First-principles data

- wurtzite AlN in P6₃mc, Zr-Hf pair (Zr_{Al}–Hf_{Al}), charge 0, spin 1, about Cs symmetry, nucleus: Al with 4 N at 1.82 to 1.90 Å, 3.22 Å from the atom with the most spin, mean of 2 alike: PBEsol on HSE06 geometries (remark: the ground state is unsure) e²qQ/h of ²⁷Al 2.85 MHz, net unpaired spin inside the atomic Voronoi polyhedron 0.017 electrons